{"formula": "amorphous InGaZnO4 of low density (5.24 g/cm³)", "case": "In atom (bonded to 5 O; 2.74 Å from the defect) at interstitial H (charge +1; as a hydroxyl; nearest metals Zn at 2.5 Å, In at 2.7 Å, Ga at 3.2 Å, Ga at 3.4 Å and Zn at 3.5 Å)", "xc": "r²SCAN", "remark": "such values missed their lab check, which had only other elements; a learned potential made the glass", "¹¹⁵In NQCC (C_Q) [MHz]": 296, "asymmetry parameter η of the electric field gradient tensor": 0.50}